r2SCAN on r2SCAN+rVV10 geometries run on Pca2_1 ZrO2 (010) slab in vacuum (6 cation layers), polarization along c, H2O adsorbed on both sides, 4 per side per 27 Å² surface cell (remark: the same calculation in r2SCAN+rVV10 missed its lab check) finished: specific surface energy (mean of both faces, relative to the crystal and free H2O at 0 K) = -0.87 J m-2, ΔE_ads per H2O vs. the bare slab (exothermic if negative) = -1.144 eV